DFT results

According to ωB97X-D3(BJ), gaseous AuBr3⁻ (doublet, anion of: gold tribromide) has a shortest centre–ligand Au–Br bond distance of 2.429 Å, a longest Au–Br distance from the central atom to a ligand of 2.525 Å, a minimum bond angle θ(Br–Au–Br) of 99 ° and a largest Br–Au–Br bond angle of 161 °.